First-principles data

According to PET-OMAD-S (machine-learned potential), the (10-10) CsInI₂ surface (#164) (thickness t = 13.4 Å) has a surface energy σ of 0.08 J m⁻².
At the PBEsol level, a Sn$_{4}$Pt(001) slab (No. 68) (film thickness 9.6 Å) (remark: doubtful: it includes the strain energy of another functional's geometry) shows a surface energy σ of 0.75 J m⁻².
At the MACE-MPA-0+D3(BJ) (machine-learned potential) level, a PbMgO$_{3}$(11-20) slab (No. 161) (film thickness 5.4 Å) shows a surface energy σ of 1.32 J m⁻².
At the PET-OMat-S (machine-learned potential) level, a NbTaNa$_{2}$O$_{6}$(11-20) slab (No. 148) (film thickness 11.0 Å) shows a surface energy σ of 0.80 J m⁻².
According to SevenNet-0 (machine-learned potential), a Zn$_{2}$CaSb$_{2}$(10-11) slab (No. 164) (film thickness 3.5 Å) has a surface energy σ of 0.34 J m⁻².
At the MACE-MPA-0 (machine-learned potential) level, a CoMnVSc(110) slab (No. 99) (film thickness 6.2 Å) shows a surface energy σ of 1.69 J m⁻².
According to revPBE+D3(BJ), the (100) surface of GeSiO4 (P-421m) (4.3 Å film) (remark: doubtful: it includes the strain energy of another functional's geometry) has a surface energy σ of 1.32 J m⁻².
According to PET-MAD-S 1.6 (machine-learned potential), a NbTaP$_{2}$(010) slab (No. 7) (film thickness 4.7 Å) has a surface energy σ of 2.14 J m⁻².
At the r²SCAN level, the (100) surface of LaSi (lanthanum monosilicide) (No. 63) (film thickness 11.5 Å) (remark: doubtful: it includes the strain energy of another functional's geometry) shows a surface energy σ of 1.34 J m⁻².
At the spline MEAM (force field) level, a bcc tungsten(311) slab (film thickness 4.8 Å) shows a surface energy σ of 3.52 J m⁻². In experiments on W (Im-3m), the mean surface energy is 2.9 J/m².
According to PBEsol, a LaSbTe(100) slab (No. 129) (film thickness 4.4 Å) (remark: doubtful: it includes the strain energy of another functional's geometry) has a surface energy σ of 0.62 J m⁻².
At the PBEsol level, a cubic strontium disilicide(001) slab (film thickness 4.9 Å) shows a surface energy σ of 0.92 J m⁻².
According to WC, an Al$_{2}$InAs$_{3}$(11-20) slab (No. 156) (film thickness 4.1 Å) (remark: doubtful: it includes the strain energy of another functional's geometry) has a surface energy σ of 0.56 J m⁻².
At the PW91 level, a 4H-silver(0001) slab (No. 194) (film thickness 4.8 Å) (remark: doubtful: it includes the strain energy of another functional's geometry) shows a surface energy σ of 0.74 J m⁻². Experimentally, Ag (Fm-3m) has a mean surface energy of 1.14 J/m² (crystal-vapor).
At the r²SCAN level, the (001) surface of orthorhombic NaTaO3 (Pnma) (10.9 Å film) (remark: doubtful: it includes the strain energy of another functional's geometry) shows a surface energy σ of 1.21 J m⁻².
At the PBE+D3 level, a beta-germanium nitride(0001) slab (No. 176) (film thickness 4.7 Å) (remark: doubtful: it includes the strain energy of another functional's geometry) shows a surface energy σ of 2.16 J m⁻².